When monoclinic RhPd₅Pt₄ in C2/m, no. 12 is calculated with r2SCAN with spin–orbit coupling, the orbital moment μ_L of Rh for spins parallel to [0.70 0 1] is 0.089 Bohr magnetons and the orbital moment μ_L of Rh for spins parallel to [−0.36 0 1] is 0.057 Bohr magnetons.
We ran r2SCAN with spin–orbit coupling on orthorhombic Cr₂FeC₂ in Cmcm, no. 63 and found that its Cr orbital moment for magnetization along the a axis is -0.001 Bohr magnetons, its Fe orbital moment for magnetization along the a axis is 0.041 Bohr magnetons, its orbital moment μ_L of Cr for b-axis magnetisation is -0.003 Bohr magnetons and its orbital moment μ_L of Fe for b-axis magnetisation is 0.041 Bohr magnetons.
When monoclinic Na₂Cr₂SnSe₆ in C2/m, no. 12 is calculated with r2SCAN with spin–orbit coupling, the orbital moment μ_L of Cr for spins parallel to [1 0 −0.47] is -0.003 Bohr magnetons and the orbital moment μ_L of Cr for b-axis magnetisation is -0.003 Bohr magnetons.
When rhombohedral Bi₂FeAlO₆ in R3, no. 146 is calculated with r2SCAN with spin–orbit coupling, the orbital moment μ_L of Fe for spins parallel to [0.57 0.47 1] is 0.017 Bohr magnetons and the orbital moment μ_L of Fe for spins parallel to [−0.38 1 −0.01] is 0.016 Bohr magnetons.
We ran r2SCAN with spin–orbit coupling on tetragonal MgCrSe₂ in P4/mmm, no. 123 and found that its orbital magnetic moment of chromium with spins along c is -0.004 Bohr magnetons and its Cr orbital moment for magnetization along the a axis is -0.003 Bohr magnetons.
When tetragonal FePd₂ in I4/mmm, no. 139 is calculated with r2SCAN with spin–orbit coupling, the orbital magnetic moment of iron with spins along c is 0.048 Bohr magnetons, the orbital magnetic moment of palladium with spins along c is 0.038 Bohr magnetons, the Fe orbital moment for magnetization along the a axis is 0.039 Bohr magnetons and the Pd orbital moment for magnetization along the a axis is 0.038 Bohr magnetons.
We ran r2SCAN with spin–orbit coupling on trigonal TlRuTeO₆ in P312, no. 149 and found that its orbital moment μ_L of Ru for spins parallel to [−0.02 0 1] is -0.018 Bohr magnetons, its orbital moment μ_L of O for spins parallel to [−0.02 0 1] is 0.004 Bohr magnetons, its orbital moment μ_L of Ru for spins parallel to [1 0 0.02] is -0.009 Bohr magnetons and its orbital moment μ_L of O for spins parallel to [1 0 0.02] is 0.003 Bohr magnetons.
When triclinic CrFe₂Ni₂ in P1̄, no. 2 is calculated with r2SCAN with spin–orbit coupling, the orbital moment μ_L of Cr for spins parallel to [1 0.61 0.82] is -0.012 Bohr magnetons and the orbital moment μ_L of Cr for spins parallel to [−0.62 1 0.28] is -0.008 Bohr magnetons.
We ran r2SCAN with spin–orbit coupling on Sc6FeGa2 in P-62m and found that its orbital magnetic moment of iron with spins along c is 0.043 Bohr magnetons and its Fe orbital moment for magnetization along the a axis is 0.043 Bohr magnetons.
When tetragonal FeNi₁₂Al₃ in P4/mmm, no. 123 is calculated with r2SCAN with spin–orbit coupling, the orbital magnetic moment of iron with spins along c is 0.050 Bohr magnetons and the Fe orbital moment for magnetization along the a axis is 0.047 Bohr magnetons.
We ran r2SCAN with spin–orbit coupling on rhombohedral HfFe₃Co₈Ga₄ in R3̄m, no. 166 and found that its orbital magnetic moment of hafnium with spins along c is 0.001 Bohr magnetons.
When tetragonal Zr₂MnAu in P4/mmm, no. 123 is calculated with r2SCAN with spin–orbit coupling, the orbital magnetic moment of zirconium with spins along c is -0.021 Bohr magnetons, the orbital magnetic moment of manganese with spins along c is -0.002 Bohr magnetons, the Mn orbital moment for magnetization along the a axis is 0.003 Bohr magnetons and the Au orbital moment for magnetization along the a axis is 0.011 Bohr magnetons.
When monoclinic Cr₂SnGeO₈ in C2/m, no. 12 is calculated with r2SCAN with spin–orbit coupling, the orbital moment μ_L of Cr for b-axis magnetisation is -0.037 Bohr magnetons.
We ran r2SCAN with spin–orbit coupling on CoMnN2 in R3m and found that its orbital magnetic moment of manganese with spins along c is 0.002 Bohr magnetons.
When NiPdPtZn in I-4m2 is calculated with r2SCAN with spin–orbit coupling, the orbital magnetic moment of palladium with spins along c is -0.005 Bohr magnetons, the orbital magnetic moment of platinum with spins along c is 0.091 Bohr magnetons, the Ni orbital moment for magnetization along the a axis is 0.046 Bohr magnetons and the Pd orbital moment for magnetization along the a axis is 0.009 Bohr magnetons.
We ran r2SCAN with spin–orbit coupling on MnPd3Ga2 in P4/mmm and found that its orbital magnetic moment of manganese with spins along c is 0.013 Bohr magnetons and its Mn orbital moment for magnetization along the a axis is 0.013 Bohr magnetons.